Computed values

- S_O substitutional defect near the interface of amorphous HfO2 on 1L MoS2, 1.2 Å into the amorphous HfO2 from interface 1, at a site bonded to 3 Hf: HSE06+D3(BJ) (remark: one site in one model; this method missed its lab check) isotropic S-33 hyperfine coupling of the atom with the most spin (charge state +3) 28.5 MHz